Calculated properties

When the reaction TiF4(g) + 3/2 Si2Cl6(g) + 9/2 H2(g) → TiSi2(s) + SiF4(g) + 9 HCl(g) is calculated with RPBE//rev-vdW-DF2 (remark: this method missed its lab check, putting depositions too far uphill), the electronic reaction energy is 5.51 eV, the reaction free energy with each gas at 1 bar (200 °C) is 3.48 eV, the reaction free energy with each gas at 1 bar (300 °C) is 3.07 eV and the reaction free energy with each gas at 1 bar (400 °C) is 2.65 eV.

We ran RPBE//rev-vdW-DF2 on the reaction 2 MoOF4(g) + 3/2 SiH4(g) → Mo(s) + MoO2F2(g) + 3/2 SiF4(g) + 3 H2(g) (remark: this method missed its lab check, putting depositions too far uphill) and found that its electronic reaction energy is -5.14 eV, its reaction free energy with each gas at 1 bar (200 °C) is -6.17 eV, its reaction free energy with each gas at 1 bar (300 °C) is -6.37 eV and its reaction free energy with each gas at 1 bar (400 °C) is -6.57 eV.

We ran r2SCAN+rVV10//rev-vdW-DF2 on the reaction Ta(N(CH3)2)5(g) + 2 SiH4(g) → TaSi2(s) + 5 CH3NCH2(g) + 13/2 H2(g) (remark: this method missed its lab check, putting depositions too far uphill) and found that its electronic reaction energy is 6.00 eV, its reaction free energy with each gas at 1 bar (200 °C) is -0.68 eV, its reaction free energy with each gas at 1 bar (300 °C) is -1.86 eV and its reaction free energy with each gas at 1 bar (400 °C) is -3.06 eV.

We ran rev-vdW-DF2 on the reaction Pt(CH3)3Cp(g) + 1/3 Si3H8(g) → PtSi(s) + CpH(g) + 3/2 C2H4(g) + 7/3 H2(g) (remark: this method missed its lab check, putting depositions too far uphill) and found that its electronic reaction energy is -1.37 eV, its reaction free energy with each gas at 1 bar (200 °C) is -3.66 eV, its reaction free energy with each gas at 1 bar (300 °C) is -4.07 eV and its reaction free energy with each gas at 1 bar (400 °C) is -4.47 eV.

We ran optB88-vdW//rev-vdW-DF2 on the reaction Rh(MeCp)(chd)(g) + 5/4 HCHO(g) → Rh(s) + 2 C6H6(g) + 5/4 CO(g) + 11/4 H2(g) (chd: 1,3-cyclohexadiene) (remark: this method missed its lab check, putting depositions too far uphill) and found that its electronic reaction energy is -0.08 eV, its reaction free energy with each gas at 1 bar (200 °C) is -2.91 eV, its reaction free energy with each gas at 1 bar (300 °C) is -3.39 eV and its reaction free energy with each gas at 1 bar (400 °C) is -3.87 eV.

When the reaction 7 CoSi2(s) + Co(CO)4(g) → 8 CoSi(s) + 2 SiO2(s) + 4 SiC(s) is calculated with RPBE//rev-vdW-DF2 (remark: this method missed its lab check, putting depositions too far uphill), the electronic reaction energy is -11.24 eV, the reaction free energy with each gas at 1 bar (200 °C) is -9.20 eV, the reaction free energy with each gas at 1 bar (300 °C) is -8.80 eV and the reaction free energy with each gas at 1 bar (400 °C) is -8.38 eV.

We ran rev-vdW-DF2 on the reaction 1/2 [RuCl2(CO)3]2(g) + 1/3 B2H6(g) → Ru(s) + 2/3 BCl3(g) + 3 CO(g) + H2(g) (remark: this method missed its lab check, putting depositions too far uphill) and found that its electronic reaction energy is 2.24 eV, its reaction free energy with each gas at 1 bar (200 °C) is -0.66 eV, its reaction free energy with each gas at 1 bar (300 °C) is -1.19 eV and its reaction free energy with each gas at 1 bar (400 °C) is -1.72 eV.

We ran RPBE//rev-vdW-DF2 on the reaction NiCp(NO)(g) + 2 SiH4(g) → NiSi2(s) + 1/3 CpH(g) + 2/3 C2H2(g) + HCN(g) + CO(g) + 13/3 H2(g) (remark: this method missed its lab check, putting depositions too far uphill) and found that its electronic reaction energy is 0.56 eV, its reaction free energy with each gas at 1 bar (200 °C) is -2.52 eV, its reaction free energy with each gas at 1 bar (300 °C) is -3.09 eV and its reaction free energy with each gas at 1 bar (400 °C) is -3.66 eV.

We ran RPBE//rev-vdW-DF2 on the reaction 2 RuSi(s) + SiH3CH3(g) → Ru2Si3(s) + H2(g) + CH4(g) (remark: not checked against measurements) and found that its electronic reaction energy is -0.89 eV, its reaction free energy with each gas at 1 bar (200 °C) is -1.28 eV, its reaction free energy with each gas at 1 bar (300 °C) is -1.36 eV and its reaction free energy with each gas at 1 bar (400 °C) is -1.45 eV.

When the reaction 5 [AlH(CH3)2]2(g) + TiI4(g) → TiAl2(s) + 4 Al(CH3)3(g) + 4 Al(CH3)2I(g) + 5 H2(g) is calculated with r2SCAN+rVV10//rev-vdW-DF2 (remark: this method missed its lab check, putting depositions too far uphill), the electronic reaction energy is 2.52 eV, the reaction free energy with each gas at 1 bar (200 °C) is -2.68 eV, the reaction free energy with each gas at 1 bar (300 °C) is -3.68 eV and the reaction free energy with each gas at 1 bar (400 °C) is -4.68 eV.

We ran optB88-vdW//rev-vdW-DF2 on the reaction ScCp2Cl(g) + 2 [AlI3]2(g) + 7 H2(g) → Al3Sc(s) + AlCl(g) + 2 CpH(g) + 12 HI(g) (remark: this method missed its lab check, putting depositions too far uphill) and found that its electronic reaction energy is 16.62 eV, its reaction free energy with each gas at 1 bar (200 °C) is 12.50 eV, its reaction free energy with each gas at 1 bar (300 °C) is 11.72 eV and its reaction free energy with each gas at 1 bar (400 °C) is 10.97 eV.

When the reaction Nb(N(CH3)2)5(g) + 2 SiHCl3(g) → NbSi2(s) + 5 CH3NCH2(g) + 1/2 H2(g) + 6 HCl(g) is calculated with optB88-vdW//rev-vdW-DF2 (remark: this method missed its lab check, putting depositions too far uphill), the electronic reaction energy is 10.10 eV, the reaction free energy with each gas at 1 bar (200 °C) is 3.19 eV, the reaction free energy with each gas at 1 bar (300 °C) is 1.93 eV and the reaction free energy with each gas at 1 bar (400 °C) is 0.68 eV.

We ran rev-vdW-DF2 on the reaction Mo(s) + MoOCl3(g) → 3/2 MoCl2(s) + 1/2 MoO2(s) (remark: this method missed its lab check, putting depositions too far uphill) and found that its electronic reaction energy is -2.56 eV, its reaction free energy with each gas at 1 bar (200 °C) is -1.25 eV, its reaction free energy with each gas at 1 bar (300 °C) is -0.99 eV and its reaction free energy with each gas at 1 bar (400 °C) is -0.74 eV.

We ran optB88-vdW//rev-vdW-DF2 on the reaction Ru(acac)3(g) + 1/3 Si3H8(g) → RuSi(s) + 17/6 CH3CHO(g) + 37/12 C2H4(g) + 19/6 CO(g) (acac: acetylacetonate) (remark: this method missed its lab check, putting depositions too far uphill) and found that its electronic reaction energy is 4.89 eV, its reaction free energy with each gas at 1 bar (200 °C) is -1.61 eV, its reaction free energy with each gas at 1 bar (300 °C) is -2.85 eV and its reaction free energy with each gas at 1 bar (400 °C) is -4.08 eV.

When the reaction CoH(PF3)4(g) + 1/2 AlCl3(g) → Co(s) + 1/2 AlCl(g) + 4 PF3(g) + HCl(g) is calculated with optB88-vdW//rev-vdW-DF2 (remark: this method missed its lab check, putting depositions too far uphill), the electronic reaction energy is 3.78 eV, the reaction free energy with each gas at 1 bar (200 °C) is 0.47 eV, the reaction free energy with each gas at 1 bar (300 °C) is -0.15 eV and the reaction free energy with each gas at 1 bar (400 °C) is -0.77 eV.

When the reaction 11 Al3Ti(s) + Ti(CH3)2Cp2(g) → 12 TiC(s) + 33 Al(s) + 8 H2(g) is calculated with optB88-vdW//rev-vdW-DF2 (remark: this method missed its lab check, putting depositions too far uphill), the electronic reaction energy is -4.44 eV, the reaction free energy with each gas at 1 bar (200 °C) is -10.72 eV, the reaction free energy with each gas at 1 bar (300 °C) is -11.63 eV and the reaction free energy with each gas at 1 bar (400 °C) is -12.54 eV.

We ran r2SCAN+rVV10//rev-vdW-DF2 on the reaction Cu(dmap)2(g) + 2 Al(C2H5)3(g) → CuAl2(s) + Hdmap(g) + CH3N(CH3)CH2C(CH3)O(g) + 6 C2H4(g) + 3 H2(g) (Hdmap: 1-dimethylamino-2-propanol, dmap: 1-dimethylamino-2-propoxide) (remark: this method missed its lab check, putting depositions too far uphill) and found that its electronic reaction energy is 5.12 eV, its reaction free energy with each gas at 1 bar (200 °C) is -1.08 eV, its reaction free energy with each gas at 1 bar (300 °C) is -2.19 eV and its reaction free energy with each gas at 1 bar (400 °C) is -3.28 eV.

We ran r2SCAN+rVV10//rev-vdW-DF2 on the reaction RhH(PF3)4(g) + SiH2Cl2(g) → RhSi(s) + 4 PF3(g) + 1/2 H2(g) + 2 HCl(g) (remark: this method missed its lab check, putting depositions too far uphill) and found that its electronic reaction energy is 2.57 eV, its reaction free energy with each gas at 1 bar (200 °C) is -0.82 eV, its reaction free energy with each gas at 1 bar (300 °C) is -1.46 eV and its reaction free energy with each gas at 1 bar (400 °C) is -2.09 eV.

We ran r2SCAN+rVV10//rev-vdW-DF2 on the reaction Rh(C2H4)2(acac)(g) → Rh(s) + 17/4 C(s) + CO2(g) + 15/4 CH4(g) (acac: acetylacetonate) (remark: this method missed its lab check, putting depositions too far uphill) and found that its electronic reaction energy is -3.89 eV, its reaction free energy with each gas at 1 bar (200 °C) is -6.33 eV, its reaction free energy with each gas at 1 bar (300 °C) is -6.79 eV and its reaction free energy with each gas at 1 bar (400 °C) is -7.23 eV.

We ran rev-vdW-DF2 on the reaction Ti(CH3CH(CH3)O)4(g) + 9/4 [Al(CH3)2Cl]2(g) → Al3Ti(s) + 3/2 AlCl3(g) + 4 CH3C(CH3)O(g) + 3 CH3CCH(g) + 19/2 H2(g) (remark: this method missed its lab check, putting depositions too far uphill) and found that its electronic reaction energy is 17.85 eV, its reaction free energy with each gas at 1 bar (200 °C) is 6.44 eV, its reaction free energy with each gas at 1 bar (300 °C) is 4.51 eV and its reaction free energy with each gas at 1 bar (400 °C) is 2.58 eV.

When the reaction 3 Ir(CH2CHCH2)3(g) + 5/2 Si2H6(g) → Ir3Si5(s) + 9 CH3CHCH2(g) + 3 H2(g) is calculated with optB88-vdW//rev-vdW-DF2 (remark: this method missed its lab check, putting depositions too far uphill), the electronic reaction energy is -12.35 eV, the reaction free energy with each gas at 1 bar (200 °C) is -16.80 eV, the reaction free energy with each gas at 1 bar (300 °C) is -17.79 eV and the reaction free energy with each gas at 1 bar (400 °C) is -18.77 eV.

We ran r2SCAN+rVV10//rev-vdW-DF2 on the reaction Ru(CO)5(g) + 2 [Al(CH3)2Cl]2(g) → RuAl2(s) + 2 Al(CH3)Cl2(g) + 5 CO(g) + 6 CH3(g) (remark: this method missed its lab check, putting depositions too far uphill) and found that its electronic reaction energy is 14.31 eV, its reaction free energy with each gas at 1 bar (200 °C) is 6.57 eV, its reaction free energy with each gas at 1 bar (300 °C) is 5.15 eV and its reaction free energy with each gas at 1 bar (400 °C) is 3.75 eV.

When the reaction Mo(N(CH3)2)4(g) + 6 SiH2Cl2(g) → MoSi2(s) + 4 SiHCl3(g) + 4 CH3NCH2(g) + 6 H2(g) is calculated with rev-vdW-DF2 (remark: this method missed its lab check, putting depositions too far uphill), the electronic reaction energy is 1.28 eV, the reaction free energy with each gas at 1 bar (200 °C) is -3.68 eV, the reaction free energy with each gas at 1 bar (300 °C) is -4.54 eV and the reaction free energy with each gas at 1 bar (400 °C) is -5.42 eV.

When the reaction 2 Al(CH3CH(CH2)CH3)3(g) + 1/2 [RhCl(CO)2]2(g) → RhAl(s) + Al(CH3CH(CH2)CH3)2Cl(g) + 4 CH3C(CH2)CH3(g) + 2 CO(g) + 2 H2(g) is calculated with RPBE//rev-vdW-DF2 (remark: this method missed its lab check, putting depositions too far uphill), the electronic reaction energy is 0.19 eV, the reaction free energy with each gas at 1 bar (200 °C) is -5.03 eV, the reaction free energy with each gas at 1 bar (300 °C) is -5.97 eV and the reaction free energy with each gas at 1 bar (400 °C) is -6.91 eV.